DFT results

## luzonite-type InGa3P4 in P-43m
DFT-r2SCAN results
max. EO coefficient r_ij: 1.84 pm/V
largest EO figure of merit n³r: 54.1 pm/V
largest electro-optic n³r normalised to the permittivity along the field: 4.54 pm/V
refractive index n: 3.087

## ScIn(AsO4)2 in I-4m2
DFT-r2SCAN results
max. EO coefficient r_ij: 1.87 pm/V
largest EO figure of merit n³r: 14.0 pm/V
largest electro-optic n³r normalised to the permittivity along the field: 1.34 pm/V

## AgCuGa2O4 in P-6m2
DFT-r2SCAN results
max. EO coefficient r_ij: 0.22 pm/V
largest EO figure of merit n³r: 3.12 pm/V
largest electro-optic n³r normalised to the permittivity along the field: 0.27 pm/V

## Y3CuSnS7 in P63
DFT-r2SCAN results
max. EO coefficient r_ij: 1.11 pm/V
largest EO figure of merit n³r: 20.7 pm/V
largest electro-optic n³r normalised to the permittivity along the field: 1.40 pm/V